First-principles data

Within r²SCAN+U, Mn2O4V [Cm] is found to have a Weiss constant θ of 62 K. In experiments on Mn2O4V (spinel, Fd-3m), the Curie-Weiss temperature is -310 K (asymptotic, from Néel hyperbola fit).

CHf2 [R-3m] was studied in DFT (r2SCAN), where its real permittivity ε′ at 633 nm equals -1.9 and its imaginary part of the dielectric function at 633 nm equals 17.

AgPd2Rh3Se8 [R3m] was studied in DFT (r2SCAN), where its resistivity × MFP, worst axis equals 29.8 ×10⁻¹⁶ Ω m².

FeGeOS [P2_12_12_1] was studied in DFT (r2SCAN), where its per-atom electron population of the occupied Fe(3d) states equals 6.4, its Fe 3d-band center vs. VBM (occupied states) equals -3.18 eV, its per-atom electron population of the occupied Ge(4s) states equals 1.4, its Ge 4s-band center vs. VBM (occupied states) equals -7.45 eV, its per-atom electron population of the occupied Ge(4p) states equals 1.6 and its Ge 4p-band center vs. VBM (occupied states) equals -4.60 eV.